Calculated properties

Formula  Theory  Remark  Thermodynamic threshold (T = 0 K) [eV]
gas-phase dissociative electron attachment e⁻ + WOF4(NHMe2) → WF4(NHMe2) + O⁻  ωB97M-V//ωB97X-D3(BJ)  not checked against measurements  5.53